DFT results

At the rev-vdW-DF2 level, a Br-on-S substitution in Hf2SSe5Ti in P3m1 (sublattice concentration 1/4) (remark: doubtful: it includes the strain energy of another functional's geometry) shows a substitution energy of 0.42 eV.
According to r2SCAN, a Pb-on-Ga substitution in Ga3GePd4 in R3 (sublattice concentration 1/12) has a substitution energy of 1.65 eV.
According to PET-OMAD-S (machine-learned potential), Ga substituting for Hg in Cd3HgTe4 in Amm2 (1 in 4) has a substitution energy of -0.10 eV.
At the HSE06 level, a S-on-P substitution in K2PRb in Fm-3m (sublattice concentration 1/8) (remark: doubtful) shows a substitution energy of -0.65 eV.
At the PBEsol level, Co substituting for Si (site 3 of 4) in GeSi3 in P-4m2 (1 in 24) shows a substitution energy of 1.48 eV.
According to r2SCAN, a Cd-on-Al substitution (site 2 of 6) in Al6GaNP6 in Cm (sublattice concentration 1/18) (remark: doubtful) has a substitution energy of 2.26 eV.
According to r²SCAN+SOC, a Ta-on-Ti substitution (site 2 of 2) in CSnTi3 in C2/m (sublattice concentration 1/18) (remark: doubtful: it includes the strain energy of another functional's geometry) has a substitution energy of 0.95 eV.
According to r2SCAN, Hg substituting for Ga (next to 4 Co and 4 Fe) in FeCo3Ga4 in P4/mmm (1 in 16) (remark: doubtful) has a substitution energy of 1.63 eV.